According to r²SCAN+D3(BJ), Mo3Se4Te2 (P3m1, trigonal) (at 2 GPa) has a volume of 21.7 Å³/atom.